{"formula": "MnRhB", "sg": "Amm2", "xc": "r2SCAN", "bulk elastic modulus [GPa]": 203}
{"formula": "Cr3Mo3N5", "sg": "Cm", "xc": "r2SCAN", "bulk elastic modulus [GPa]": 300}
{"formula": "K5AgS2", "sg": "I4/mcm", "xc": "r2SCAN", "bulk elastic modulus [GPa]": 9}
{"formula": "Ru3B4", "sg": "P6_3/mmc", "xc": "r2SCAN", "bulk elastic modulus [GPa]": 318}
{"formula": "Bi3RhZrIr3O14", "sg": "C2", "xc": "r2SCAN", "bulk elastic modulus [GPa]": 174}
{"formula": "B3PS2", "sg": "R3m", "xc": "r2SCAN+rVV10", "bulk elastic modulus [GPa]": 72}
{"formula": "MnBe2", "sg": "P6_3/mmc", "xc": "r2SCAN", "bulk elastic modulus [GPa]": 104}
{"formula": "Mn2FeAl8", "sg": "Cmcm", "xc": "r2SCAN", "bulk elastic modulus [GPa]": 103}
{"formula": "Al2Mo4O9", "sg": "P-3", "xc": "r2SCAN+U", "bulk elastic modulus [GPa]": 211}
{"formula": "Mg3ZnO4", "sg": "P-6m2", "xc": "r2SCAN", "bulk elastic modulus [GPa]": 143}
{"formula": "Cs2RbFeBr5F", "sg": "Cm", "xc": "r2SCAN+U", "bulk elastic modulus [GPa]": 16}
{"formula": "InSn3Sb", "sg": "Cm", "xc": "r2SCAN+rVV10", "bulk elastic modulus [GPa]": 44}
{"formula": "Cr3Zn", "sg": "Pm-3n", "xc": "r2SCAN", "bulk elastic modulus [GPa]": 92}
{"formula": "Cu7GaCr6O14", "sg": "R-3", "xc": "r2SCAN+U", "bulk elastic modulus [GPa]": 171}
{"formula": "VPd5", "sg": "Cmmm", "xc": "PBEsol", "bulk elastic modulus [GPa]": 210}
{"formula": "BaMg2Sb2", "sg": "P-3m1", "xc": "r2SCAN", "bulk elastic modulus [GPa]": 40}